Computed values

Compound	Symmetry	System	Method	Remark	Result
hexagonal lanthana	P$\bar{3}$m1, No. 164	interstitial B (B$_\text{i}$)	DD-RSH-CAM	r2SCAN misplaces the host's 4f levels; a lower state may be missing; the host's gap may be too wide; this method missed its lab check	charge-state transition level (3+/-) referenced to the VBM 4.84 eV; charge-state transition level (3+/-) under the CBM 1.44 eV; charge-state transition level (-/3-) referenced to the VBM 5.07 eV; charge-state transition level (-/3-) under the CBM 1.21 eV
NiAs-type nickel bismuthide	-	-	TASK	not checked against measurements	(ρ₀λ)_a, constant mean free path 8.41 ×10⁻¹⁶ Ω m²; product of bulk resistivity and electron mean free path for current along c, with constant mean free path 10.5 ×10⁻¹⁶ Ω m²; (ρ₀λ)_avg, average over transport directions, constant mean free path 9.01 ×10⁻¹⁶ Ω m²
substitutional N on the O site in amorphous In-Ga-O (In:Ga = 1:1)	-	O site originally coordinated by two Ga (1.90, 1.92 Å) and one In (2.24 Å), Fermi level at the CBM, referenced to ½N$_2$ and ½O$_2$	HISS	a learned potential made the glass; not checked against measurements, and a related check on crystals missed; one site in one model; may include the glass's own relaxation	E$_f$ (q = -1) 3.25 eV
pair of neutral Ca and Ni atoms in vacuum	-	lowest-energy spin-unrestricted solution found	scalar-relativistic r2SCAN	-	N↑ − N↓ at 0.2 Å separation 2; N↑ − N↓ at 0.25 Å separation 0.00; N↑ − N↓ at 0.3 Å separation 0.00; N↑ − N↓ at 0.35 Å separation 0.00; N↑ − N↓ at 0.4 Å separation 2; N↑ − N↓ at 0.45 Å separation 2
oxygen vacancy with incorporated hydrogen near the interface between amorphous Al$_2$O$_3$ and the amorphous In$_3$GaZn$_2$O$_8$ beneath it	-	at a depth of 0.4 Å in amorphous Al$_2$O$_3$ from interface 1	HSE06	one site in one model; a lower structure may be missing; the passivant doesn't stay bonded at the defect; includes a wider rearrangement of the stack; its depth differs with its charge; not checked against measurements	binding energy of H relative to a free H atom (positive if bound), Fermi level at the VBM of amorphous In$_3$GaZn$_2$O$_8$ 5.04 eV; binding energy of H relative to a free H atom (positive if bound), Fermi level at midgap of amorphous In$_3$GaZn$_2$O$_8$ 3.91 eV; dissociation energy for release of a free H atom, E$_F$ = E$_{CBM}$ of a-In$_3$GaZn$_2$O$_8$ 2.78 eV
formation of RhH(Me-amd)(SiH$_3$)(CO)$_2$ from Rh(Me-amd)(CO)$_2$ and SiH$_4$ by gas-phase oxidative addition	-	Me-amd: N,N'-dimethylacetamidinate	PW6B95-D3(BJ)//ωB97X-D3(BJ)	the same calculation in ωB97M-V missed its lab check on transition metals' reaction enthalpies	ΔH$_r$(T = 298 K) -0.3 kJ mol⁻¹
gaseous SbF5	-	name: antimony pentafluoride	binary-encounter-Bethe (BEB) theory on Hartree-Fock orbitals with an ωB97M-V threshold	not checked against measurements; its ionization threshold is unsure	maximum of the total ionization cross section σ$_{ion}$(E) for electron collisions 7.27 Å²; electron energy at the peak of the ionisation cross section 124 eV
tetragonal polymorph of HfO$_2$ (P42/nmc) with silicon replacing 6.25% of the host cations	-	coherent with the (111) plane of the polar phase at 0% biaxial strain, in its own most stable orientation, one SQS supercell (Hf$_{30}$Si$_2$O$_{64}$)	PBEsol	not checked against measurements; the tetragonal cell is distorted, and is tetragonal only on average	average high-frequency dielectric constant ε$_∞$ 5.02